Calculated properties

Formula & Symmetry & System & Functional & Remark & Result & experiment \\
\hline
Pt3Au2 & R-3m & - & r2SCAN & - & a-axis length 2.812 Å; c-axis length 35.28 Å; density ρ 20.20 g/cm³; mean nearest-neighbor separation 2.808 Å; shortest Pt nearest-neighbour distance 2.802 Å; longest center-to-vertex distance in the Pt coordination polyhedron 2.875 Å & - \\
BaSrZrNbO6 & F-43m & - & r2SCAN & - & a-axis length 8.245 Å; density ρ 5.985 g/cm³; mean nearest-neighbor separation 2.209 Å & - \\
Ga3Al2P3Sb2 & Imm2 & (001) in-plane biaxial strain of -2% & r2SCAN & - & a-axis length 3.973 Å; cell parameter along the b axis 19.94 Å; c-axis length 5.797 Å; density ρ 4.336 g/cm³; mean nearest-neighbor separation 2.403 Å; shortest Sb nearest-neighbour distance 2.571 Å & - \\
ScBiSbInO6 & R3 & under 2 GPa pressure & r2SCAN & - & a-axis length 5.824 Å; c-axis length 14.60 Å; density ρ 6.812 g/cm³; mean nearest-neighbor separation 2.052 Å; shortest In nearest-neighbour distance 2.111 Å; longest center-to-vertex distance in the In coordination polyhedron 2.228 Å & - \\
SrAu2AgGe & Imm2 & - & r2SCAN & - & a-axis length 4.545 Å; cell parameter along the b axis 4.584 Å; c-axis length 10.67 Å; density ρ 9.887 g/cm³; mean nearest-neighbor separation 2.703 Å & - \\
LuCd & R-3m & - & r2SCAN & - & a-axis length 5.163 Å; c-axis length 6.316 Å; density ρ 9.819 g/cm³; mean nearest-neighbor separation 3.158 Å; mean interatomic distance between lutetium and its 8 nearest neighbouring atoms 3.160 Å & - \\
AlB2N2P & I-4m2 & - & r2SCAN & - & a-axis length 2.980 Å; c-axis length 12.63 Å; density ρ 3.184 g/cm³; mean nearest-neighbor separation 1.774 Å; shortest B nearest-neighbour distance 1.720 Å; longest center-to-vertex distance in the B coordination polyhedron 1.905 Å & - \\
PtIn2 & Fm-3m & - & r2SCAN & doubtful: two programs disagree under PBEsol & a-axis length 6.409 Å; density ρ 10.72 g/cm³ & a = 6.35 Å (C1 (fluorite or antifluorite type)), density = 10.94 g/cm³ (damiaoite) \\
ordered GaP0.75As0.25 & P3m1 & (11-20) in-plane biaxial strain of -1% & r2SCAN & - & a-axis length 3.856 Å; c-axis length 12.67 Å; density ρ 4.512 g/cm³; mean nearest-neighbor separation 2.358 Å; shortest P nearest-neighbour distance 2.348 Å; longest center-to-vertex distance in the P coordination polyhedron 2.368 Å & - \\
Sn2HfSiO6 & R3 & -1% biaxial strain in the (0001) plane & r2SCAN+rVV10 & - & a-axis length 5.015 Å; c-axis length 20.63 Å; density ρ 5.987 g/cm³; mean nearest-neighbor separation 1.889 Å; shortest Sn nearest-neighbour distance 2.131 Å; longest center-to-vertex distance in the Sn coordination polyhedron 2.136 Å & - \\
YSc2InN4 & P4mm & (001) in-plane biaxial strain of +1.5% & r2SCAN & - & a-axis length 3.344 Å; c-axis length 9.229 Å; density ρ 5.628 g/cm³; mean nearest-neighbor separation 2.234 Å; shortest In nearest-neighbour distance 2.283 Å; longest center-to-vertex distance in the In coordination polyhedron 2.496 Å & - \\
Ba2ZrSnO6 & Fm-3m & - & r2SCAN & - & a-axis length 8.337 Å; density ρ 6.655 g/cm³; mean nearest-neighbor separation 2.251 Å; shortest O nearest-neighbour distance 2.074 Å; longest center-to-vertex distance in the O coordination polyhedron 2.095 Å & - \\